Q: What does LAK on r²SCAN geometries give for an O atom (bonded to 1 In, 1 Ga and 1 Zn; 3.92 Å from the defect) at interstitial H (charge +1; as a hydroxyl; nearest metals Ga at 2.4 Å, Zn at 2.5 Å, Zn at 2.6 Å, Zn at 3.1 Å and Ga at 3.2 Å) in amorphous In-Ga-Zn oxide (In:Ga:Zn = 5:1:3) (remark: such values missed their lab check; a learned potential made the glass; includes a lasting rearrangement of the glass)?
A: The oxygen-17 quadrupolar coupling C_Q is 4.57 MHz.

Task: estimate the RPBE//r²SCAN+rVV10 result for the reaction SiCl3* + H* → SiCl2* + HCl(g) (elimination from an adsorbed fragment; the group's Cl leaves with the other site's H, and its Si atom bonds to that site) at the two atoms of one dimer (Si-SiCl3 and Si-H) on H/Si(001)-(2×1), H-covered everywhere but the reaction site (2.36 nm² cell) (remark: not checked against measurements).
Answer: ΔE to the non-interacting products (reaction energy) 1.79 eV, ΔE_rxn (adsorbed products, before desorption) 1.93 eV and product desorption energy -0.15 eV

Task: estimate the r2SCAN meta-GGA result for an ordered substitutional alloy with Mg occupying 1/8 of the Ga sites in GaAs (space group F-43m) (neutral Ga7MgAs8 cell of symmetry F-43m, in tension along [111], other stresses relaxed).
Answer: tensile Cauchy stress σ at a strain of 1% 0.95 GPa, tensile Cauchy stress σ at a strain of 2.5% 2.44 GPa, tensile Cauchy stress σ at a strain of 5% 4.84 GPa, tensile Cauchy stress σ at a strain of 7.5% 7.28 GPa, tensile Cauchy stress σ at a strain of 10% 9.33 GPa and tensile Cauchy stress σ at a strain of 12.5% 10.9 GPa

Q: What does r²SCAN+rVV10 give for the reaction 1/2 H2(g) → H(surface) on W(110) slab, initially bare, with H surface coverage of 1.2 atoms per square nanometre (0.85 nm² cell) (remark: this method missed its lab check)?
A: The mean differential reaction energy over the range from zero to this coverage is -0.85 eV.

Q: What does r²SCAN+rVV10//rev-vdW-DF2 give for Rh(cyclo[CCHCHCHCH])(CO)2 adsorbed on Rh(111) precovered with 5.7 CO per nm² (1.57 nm² cell) (remark: the same calculation in rev-vdW-DF2 missed its lab check on clean surfaces; the slab's lower magnetic state isn't used)?
A: The energy of formation from Rh(s), CH4(g), H2O(g) and H2(g) is 7.45 eV.

Q: What does transition-state theory on r²SCAN+rVV10 give for RuO4 adsorbed on a full inhibitor layer of acetic acid (bound by AcOH → C2H3O2* + ½ H2; 7.6 per nm²) on clean (0001) surface of ruthenium (1.57 nm² cell, gas at 10 Pa) (remark: not checked against measurements; each molecule is taken to wait as the bound ion; the adsorbed precursor is ionized, so this holds only at about one per cell; with estimated vibrations)?
A: The base-10 logarithm of the equilibrium fractional coverage of the intact adsorbate at 250 °C, without reactions is -1.2.

Q: What does r²SCAN+rVV10 give for the removal of one surface atom as HfBr4(g) on rearranged, initially bare m-HfO2(001) slab with O replaced at an areal density of 5.7 nm⁻² by 2 Br per O (1.05 nm² cell) (remark: not checked against measurements; a rebuilt layer, which a real surface needn't reach; an upper bound)?
A: The ΔE_removal at the most favorable site found, with any ligands drawn from the surface is 2.65 eV.

Task: estimate the HSE06 (relaxed in HSE06) result for O_i defect in amorphous In-Ga-Zn oxide, cation ratio In:Ga:Zn = 2:1:1 (mean over sites) (remark: a learned potential made the glass; not checked against measurements, and a related check on crystals missed).
Answer: effective correlation energy U -0.84 eV

Task: estimate the HSE06 hybrid DFT result for O-vacancy defect near the interface of an amorphous HfO2 film on amorphous InGaZnO4 (2.4 Å into the amorphous InGaZnO4 from interface 1, at a site bonded to 1 Ga + 2 In + 1 Zn) (remark: one site in one model).
Answer: total spin magnetization in charge state +1 1 μ_B, shortest distance between neighbouring atoms across the vacancy, Zn-In, charge state +1 3.10 Å and max. Hirshfeld spin per atom (In, q = +1) 0.43 μ_B

Task: estimate the r²SCAN+rVV10 result for one HF molecule in amorphous Si4O5N2 (at one cell's lowest site, centred 2.6 Å from the nearest atom of the undisturbed glass, closest contact H to N 1.62 Å, at rest) (remark: a learned potential made the glass; for the intact gas, which may also react with the glass).
Answer: highest harmonic frequency of the guest (host atoms fixed) 2760 cm-1, harmonic wavenumber ν̃ of the 2nd highest guest mode in a rigid glass matrix 1040 cm-1, 3rd highest harmonic frequency from the guest-only partial Hessian 920 cm-1, 4th highest guest harmonic frequency in the frozen-host approximation 240 cm-1, 5th highest guest harmonic frequency in the frozen-host approximation 190 cm-1 and 6th highest guest harmonic frequency in the frozen-host approximation 80 cm-1

Task: estimate the ωB97M-V//ωB97X-D3(BJ) result for In(CH3)3 + SiH4 → In(SiH3)(CH3)2 + CH4 (silylation, gas phase) (remark: not checked against measurements).
Answer: ΔH‡(298 K) relative to separated reactants on the singlet surface 155.3 kJ/mol

Q: What does CCSD(T)//ωB97X-D3(BJ) give for the process FeOCl2(g) + e⁻ → FeOCl(g) + Cl⁺(g) + 2e⁻ (remark: not checked against measurements; some of this molecule's thresholds have a large triples correction; a ground state's spin is unsure)?
A: The thermochemical onset at 0 K is 15.20 eV.

Q: What does RPBE//rev-vdW-DF2 give for adsorbed C6H6 on Cu(111) (remark: the same calculation in rev-vdW-DF2 missed its lab check)?
A: The energy of adsorption (negative = exothermic) is 0.47 eV and the formation energy relative to CH4(g) and H2(g) is 7.47 eV.

Q: What does r²SCAN+rVV10 give for one NH3 molecule in amorphous organosilicate dielectric (SiCOH) averaging 0.33 methyl groups per silicon atom (simulated as Si30C10O55H30) (at one cell's bottleneck, in a ring of 10 Si and 10 O atoms, centred 0.9 Å from the nearest atom of the undisturbed glass, closest contact H to O 2.10 Å, at the transition state) (remark: the glass is a bond-switching model; a lower path may be missing)?
A: The 7th highest guest harmonic frequency in the frozen-host approximation is 450 cm-1, the 8th highest guest harmonic frequency in the frozen-host approximation is 410 cm-1, the 9th highest guest harmonic frequency in the frozen-host approximation is 270 cm-1, the 10th highest guest harmonic frequency in the frozen-host approximation is 230 cm-1 and the 11th highest guest harmonic frequency in the frozen-host approximation is 220 cm-1.

Q: What does ωB97M-V//ωB97X-D3(BJ) give for the gas-phase dissociation InF3(NCMe) → InF3 + MeCN (NCMe: acetonitrile) (remark: not checked against measurements)?
A: The energy required to break the bond at T = 0 K is 1.13 eV.

Q: What does LAK on r²SCAN geometries give for an O atom (bonded to 1 In and 2 Ga at 1.81 to 2.15 Å) in amorphous ternary oxide containing indium and gallium in a mole ratio of 1 to 1 (defect-free, quenched sample 4) (remark: such values missed their lab check; a learned potential made the glass)?
A: The oxygen-17 quadrupolar coupling C_Q is 3.61 MHz.

Q: What does HSE06 on r²SCAN geometries give for an O atom (neighbours Ga at 1.80 Å (which has 4 O), Ga at 1.83 Å (3 O); 2.72 Å from the defect) at an O vacancy holding one H (charge 0; as H on metal; the missing O was bonded to 3 Ga; nearest metals Ga at 1.7 Å, Ga at 1.9 Å, Ga at 2.1 Å, Ga at 3.4 Å and Ga at 3.5 Å) in amorphous Ga-Zn oxide (Ga:Zn = 5:1) (remark: a learned potential made the glass; it may ionize in a larger cell; this form is never the stable one in HSE06)?
A: The s-projected atomic spin population (PAW sphere) is 0.015 electrons and the p contribution to the atom's net spin in its projector augmented-wave (PAW) sphere is 0.072 electrons.

Q: What does r2SCAN meta-GGA give for an In atom (neighbours O at 2.06, 2.07, 2.11 and 2.30 Å; H at 1.79 Å; nearest metal Ga at 3.04 Å; 1.79 Å from the defect) at an O vacancy holding two H (charge +2; as one H on metal and a hydroxyl; the missing O was bonded to 2 In and 2 Zn; nearest metals In at 2.0 Å, In at 2.2 Å, Zn at 2.2 Å, Zn at 2.3 Å and Ga at 3.4 Å) in a-InGaZnO4 at a low density of 5.24 g/cm³ (remark: not checked against measurements; a learned potential made the glass; without the cell's charged background, about 0.2 eV higher per unit of positive charge; with the core hole its sign may differ)?
A: The initial-state In 1s core-level binding energy shift relative to the In average in the defect-free film is 0.44 eV and the initial-state chemical shift of the In 1s XPS binding energy from the same atom's defect-free value is 0.81 eV.

Q: What does r²SCAN molecular dynamics give for the recoil ejection of AlF from the surface of fluorinated α-Al2O3(0001), with 15.3 bridging F per nm² (kick along the outward normal to the group AlF as a whole with ligands that it shared with its neighbours, which has 3 Al-O, 2 Al-F and 1 F-Al bonds to the surface and whose Al lies 0.84 Å below the highest atom, 1.37 nm² cell at 0 K, one trajectory after a recoil of 7.416 eV) (remark: may be off, as the trajectory didn't conserve energy well)?
A: The potential energy change ΔV at 9.66 fs along the trajectory is 1.84 eV, the potential energy change ΔV at 23.48 fs along the trajectory is 3.45 eV, the potential energy change ΔV at 39.44 fs along the trajectory is 4.21 eV, the potential energy change ΔV at 59.3 fs along the trajectory is 4.97 eV, the potential energy change ΔV at 77.01 fs along the trajectory is 5.13 eV and the potential energy change ΔV at 106.74 fs along the trajectory is 5.21 eV.

Task: estimate the optB88-vdW//rev-vdW-DF2 result for the reaction Co(tmeda)Cl2* + Si* → Co(tmeda)Cl* + SiCl* on Co/Si-terminated CoSi(100) (tmeda: tetramethylethylenediamine) (remark: this method puts whole depositions too far uphill).
Answer: reaction energy with each species adsorbed separately 0.22 eV

Task: estimate the ωB97M-V//ωB97X-D3(BJ) result for the gas-phase dissociative electron attachment e⁻ + ZrCl3(OMe) → ZrCl3⁻ + OCH3 (remark: not checked against measurements; a ground state's spin is unsure).
Answer: thermochemical onset at 0 K 3.52 eV

Q: What does r²SCAN+rVV10 give for polar orthorhombic (Pca21) Hf0.5Zr0.5O2 with Te on 3.12% of the cation sites (stress-free, one quasi-random Zr16Hf15TeO64 cell, single domain, axis 1 the long one and 3 along the polarization as counted from fluorite) (remark: not checked against measurements)?
A: The C11 is 384 GPa, the C22 is 391 GPa, the C33 is 380 GPa, the C23 is 128 GPa, the C13 is 115 GPa and the C12 is 152 GPa.

Task: estimate the PBEsol + defect scattering theory result for the Al_Si defect in VSi2 (space group P6222) (remark: not checked against measurements; only the initial slope, as a whole at.% may add far less).
Answer: direction-averaged residual resistivity per atomic percent in the dilute limit 8.01 μΩ cm per at.%

Task: estimate the r2SCAN meta-GGA result for an interstitial N2 molecule in amorphous In-Ga-Zn oxide (In:Ga:Zn = 2:1:3) (at a site beside a void where it rests at charge 0 as an N2 molecule, with N bonded to no metal, and N bonded to Zn at 2.20 Å, Fermi level at the conduction band minimum, against N2 gas) (remark: a learned potential made the glass; not checked against measurements; without dispersion; one site in one model).
Answer: E_f (q = 0) 1.30 eV

Task: estimate the B2GP-PLYP-D3(BJ)//ωB97X-D3(BJ) result for the polar dissociation of an isolated RuBr(CO)4 molecule to Ru(CO)4⁺ and Br⁻ by electron impact (remark: not checked against measurements).
Answer: thermochemical onset at 0 K 6.77 eV

Q: What does r2SCAN meta-GGA give for an O atom (bonded to 3 Ga; 3.96 Å from the defect) at interstitial H (charge -1; as H on metal; nearest metals Ga at 1.6 Å, Ga at 2.1 Å, Ga at 2.8 Å, Ga at 2.8 Å and Ga at 3.5 Å) in amorphous Ga2O3 (remark: not checked against measurements; a learned potential made the glass; usually not the lowest form at this charge; without the cell's charged background, about 0.2 eV higher per unit of positive charge; with the core hole its sign may differ)?
A: The initial-state O 1s core-level binding energy shift relative to the O average in the defect-free film is -0.22 eV and the initial-state chemical shift of the O 1s XPS binding energy from the same atom's defect-free value is -0.30 eV.

Task: estimate the HSE06 hybrid DFT result for polar orthorhombic (Pca21) Hf0.5Zr0.5O2 with Gd on 6.25% of the cation sites, Ga on 6.25% of the cation sites and compensating vacancies on 3.12% of the O sites (stress-free, one quasi-random Hf14Zr14Gd2Ga2O62 cell, single domain, axis 1 the long one and 3 along the polarization as counted from fluorite) (remark: not checked against measurements).
Answer: C44 75 GPa, C55 60 GPa and C66 100 GPa

Q: What does r²SCAN-D4//PBE0-D3(BJ) give for the gas-phase reaction Sn(OtBu)4 + HF → SnF(OtBu)3 + tBuOH (remark: not checked against measurements)?
A: The enthalpy of reaction at 298 K is -30.0 kJ/mol.

Q: What does ωB97M-V//ωB97X-D3(BJ) give for the gas-phase dissociation SiF2I⁻ → SiFI⁻ + F (remark: not checked against measurements)?
A: The energy change on dissociation at 0 K is 6.44 eV.

Q: What does ωB97X-D3(BJ) give for Rh(CH2CHCH2)(CO)2 + CH3OH → Rh(CH3O)(CO)2 + CH3CHCH2 (gas-phase protonolysis)?
A: The internuclear separation of the reacting Rh–C bond in the first reactant is 2.17 Å, the Rh-C Mayer BO (reacting bond, reactant 1) is 1.51, the Hirshfeld charge q_Rh in reactant 1 is 0.16 e, the length of the reacting H–O bond in the second reactant is 0.96 Å and the Mayer bond order of the reacting H-O bond in the second reactant is 0.98.

Q: What does r²SCAN-D4/SMD//B3LYP-D4 give for the aqueous cleavage of the Si-H bond of Si(OSiH3)3-H (a cluster model of silicon's native oxide) by NH2O⁻ (3 further explicit waters, etchant at 1 mol/L, an alternative to the lowest path found, associative path) (remark: this method missed its lab check)?
A: The maximum Gibbs energy rise from the reactants or any minimum to a later transition state at 25 °C is 55.0 kJ/mol.

Task: estimate the LC-ωPBE-D3(BJ)/SMD//B3LYP-D4 result for Sc-N bond breaking by HF(aq) plus H3O⁺(aq) in ScN modeled as a Sc(OH)2(H2O)-NHSc(OH)2(H2O) cluster (3 further explicit waters, etchant at 1 mol/L, its parts already together, a path on which the metal first binds the new group) (remark: this method missed its lab check; rough, as its top isn't a saddle; the metal has fewer neighbors than in many solids, so may react far more easily than its film; the metal may hold too few waters; ωB97M-V's barriers on metals are below measured ones; forms with a further bridge, which can be much lower, were left out).
Answer: maximum Gibbs energy rise from the reactants or any minimum to a later transition state at 25 °C 70.4 kJ/mol and log10 k (Eyring, per bond, k in s⁻¹, 25 °C, 1 M preassociated etchant) 0.5